Simulation summary

We ran DFT-LDA on Zr2AuAs4 [P-4m2] and found that its near-Fermi-level density of states (DOS, window half-width ≈ 0.2 eV) is 0.256 states/eV per atom.

We ran WC on WMoRu2 [Pmmm] (on the lattice of WMoPt2) and found that its near-Fermi-level density of states (DOS, window half-width ≈ 0.2 eV) is 1.253 states/eV per atom and its average Fermi velocity is 4.228 10⁵ m/s.

When In3N2As [P3m1] is calculated with OFR2, the near-Fermi-level density of states (DOS, window half-width ≈ 0.2 eV) is 0.153 states/eV per atom.

When Ag5Au [Pmmm] is calculated with r2SCAN+SOC, the near-Fermi-level density of states (DOS, window half-width ≈ 0.2 eV) is 0.247 states/eV per atom.

We ran DFT (PBEsol) on fluorite-type PtSn₂ and found that its near-Fermi-level density of states (DOS, window half-width ≈ 0.2 eV) is 0.348 states/eV per atom, its average Fermi velocity is 8.784 10⁵ m/s, its ħω_p (directional average) is 5.859 eV and its direction-averaged resistivity scaling figure of merit (ρ0λ) is 13.97 10⁻¹⁶ Ω m².

We ran HSE06 hybrid DFT on Pd3Se2 [R32] (at 5 GPa) and found that its near-Fermi-level density of states (DOS, window half-width ≈ 0.2 eV) is 0.279 states/eV per atom.

We ran r2SCAN+D3(BJ)-ATM on TaVMo2 [Cmmm] and found that its near-Fermi-level density of states (DOS, window half-width ≈ 0.2 eV) is 0.747 states/eV per atom and its average Fermi velocity is 5.421 10⁵ m/s.

We ran r2SCAN meta-GGA on Au₃Sb [#139] and found that its near-Fermi-level density of states (DOS, window half-width ≈ 0.2 eV) is 0.363 states/eV per atom, its average Fermi velocity is 8.417 10⁵ m/s, its ħω_p (directional average) is 6.298 eV, its intraband plasma frequency ωp (E ∥ ab) is 6.306 eV, its Drude plasma energy ħω_p along the c axis is 6.281 eV and its direction-averaged resistivity scaling figure of merit (ρ0λ) is 11.68 10⁻¹⁶ Ω m².

When A15 Ta₃Au (-0.5% biaxial strain in the (001) plane) is calculated with TM, the near-Fermi-level density of states (DOS, window half-width ≈ 0.2 eV) is 1.466 states/eV per atom, the E(ε) − E(0) is 1.335 meV/atom and the average in-plane normal stress (+ tensile, − compressive) is -2.397 GPa.

We ran MS0 on PtPd₃ [#65] and found that its near-Fermi-level density of states (DOS, window half-width ≈ 0.2 eV) is 1.723 states/eV per atom, its average Fermi velocity is 2.992 10⁵ m/s and its ΔE relative to Pm-3m is -1.42 meV/atom.

When Mn₃Al [#225] is calculated with r2SCAN meta-GGA (remark: not the ground state; doubtful), the near-Fermi-level density of states (DOS, window half-width ≈ 0.2 eV) is 0.499 states/eV per atom, the spin polarization near EF is 38.73 % and the maximum local spin moment is 3.407 μ_B.

When HfPtCu₄ [#216] is calculated with HSE06 hybrid DFT, the near-Fermi-level density of states (DOS, window half-width ≈ 0.2 eV) is 0.306 states/eV per atom.

We ran GFN1-xTB (tight binding) on Si₃CGe₂ [#119] (-2.4% uniaxial strain along [110]) and found that its near-Fermi-level density of states (DOS, window half-width ≈ 0.2 eV) is 0.067 states/eV per atom, its E(ε) − E(0) is 3.480 meV/atom and its σ (uniaxial, tension positive) is -2.383 GPa.

When Zr₄Ge₂CN [#164] is calculated with r2SCAN+SOC, the near-Fermi-level density of states (DOS, window half-width ≈ 0.2 eV) is 0.371 states/eV per atom.

When Lu₂SbTe [#160] is calculated with mBEEF (remark: doubtful: the cell isn't fully relaxed), the near-Fermi-level density of states (DOS, window half-width ≈ 0.2 eV) is 0.552 states/eV per atom and the average Fermi velocity is 3.872 10⁵ m/s.

When CaYAgGa [F-43m] is calculated with r2SCAN+rVV10, the near-Fermi-level density of states (DOS, window half-width ≈ 0.2 eV) is 0.495 states/eV per atom, the average Fermi velocity is 5.726 10⁵ m/s, the ħω_p (directional average) is 4.632 eV and the direction-averaged resistivity scaling figure of merit (ρ0λ) is 13.65 10⁻¹⁶ Ω m².

When Ti₂PdAu₃ [#99] is calculated with DFT-LDA, the near-Fermi-level density of states (DOS, window half-width ≈ 0.2 eV) is 0.614 states/eV per atom.

When MgScCu₂ [#225] (+2% biaxial strain in the (111) plane, other dimensions held) is calculated with OFR2, the near-Fermi-level density of states (DOS, window half-width ≈ 0.2 eV) is 0.672 states/eV per atom, the average Fermi velocity is 5.050 10⁵ m/s, the E(ε) − E(0) is 7.167 meV/atom and the average in-plane normal stress (+ tensile, − compressive) is 3.985 GPa.

We ran r2SCAN meta-GGA on Ni₂CuGa [#123] and found that its near-Fermi-level density of states (DOS, window half-width ≈ 0.2 eV) is 0.311 states/eV per atom.

We ran DFT (PBEsol) on ordered Hf₀.₅Ti₁.₅N [#38] and found that its near-Fermi-level density of states (DOS, window half-width ≈ 0.2 eV) is 0.469 states/eV per atom.

When MgMoBr₆ [#148] is calculated with DFT (PBEsol), the near-Fermi-level density of states (DOS, window half-width ≈ 0.2 eV) is 0.471 states/eV per atom, the spin polarization near EF is 100 %, the VRH shear modulus G is 17.82 GPa, the VRH Young's modulus is 44.11 GPa, the elastic constant C11 is 47.30 GPa and the elastic constant C12 is 12.90 GPa.

We ran DFT (PBEsol) on CaZrBi2 [R-3m] (+1.2% uniaxial strain along [1-100]) and found that its near-Fermi-level density of states (DOS, window half-width ≈ 0.2 eV) is 0.277 states/eV per atom, its average Fermi velocity is 5.722 10⁵ m/s, its E(ε) − E(0) is 0.664 meV/atom and its σ (uniaxial, tension positive) is 0.605 GPa.

When HfTaW4 [Cmmm] is calculated with DFT (PBEsol), the near-Fermi-level density of states (DOS, window half-width ≈ 0.2 eV) is 0.596 states/eV per atom, the VRH shear modulus G is 111.6 GPa, the VRH Young's modulus is 291.4 GPa, the ħω_p (directional average) is 6.130 eV, the direction-averaged resistivity scaling figure of merit (ρ0λ) is 9.135 10⁻¹⁶ Ω m² and the Poisson's ratio (Voigt–Reuss–Hill average) is 0.306.

When Sr₂Mg₂HfScPt₄ [#21] is calculated with DFT (PBEsol), the near-Fermi-level density of states (DOS, window half-width ≈ 0.2 eV) is 0.469 states/eV per atom.

When YNb₂Ge₂ [#139] is calculated with rSCAN, the near-Fermi-level density of states (DOS, window half-width ≈ 0.2 eV) is 0.282 states/eV per atom.

When La₄NiAl₃ [#25] (on the lattice of La4NiGa3) is calculated with DFT (PBEsol), the near-Fermi-level density of states (DOS, window half-width ≈ 0.2 eV) is 1.061 states/eV per atom.

We ran HISS on TaPd6In [P4/mmm] and found that its near-Fermi-level density of states (DOS, window half-width ≈ 0.2 eV) is 0.120 states/eV per atom.

We ran MS2 on AuInAg2 [P4/mmm] and found that its near-Fermi-level density of states (DOS, window half-width ≈ 0.2 eV) is 0.263 states/eV per atom.

We ran optPBE-vdW on AgInSn [#46] and found that its near-Fermi-level density of states (DOS, window half-width ≈ 0.2 eV) is 0.448 states/eV per atom.

When Ge2SiC [P-4m2] is calculated with HSEsol, the near-Fermi-level density of states (DOS, window half-width ≈ 0.2 eV) is 0.014 states/eV per atom.

When BaGeSi [#187] is calculated with DFT (PBEsol), the near-Fermi-level density of states (DOS, window half-width ≈ 0.2 eV) is 0.538 states/eV per atom, the ħω_p (directional average) is 4.351 eV, the intraband plasma frequency ωp (E ∥ ab) is 4.885 eV, the Drude plasma energy ħω_p along the c axis is 3.012 eV, the direction-averaged resistivity scaling figure of merit (ρ0λ) is 16.80 10⁻¹⁶ Ω m² and the bulk resistivity × MFP, basal plane is 13.77 10⁻¹⁶ Ω m².

We ran AM05 on NiB [Cmcm] and found that its near-Fermi-level density of states (DOS, window half-width ≈ 0.2 eV) is 0.290 states/eV per atom and its average Fermi velocity is 4.429 10⁵ m/s.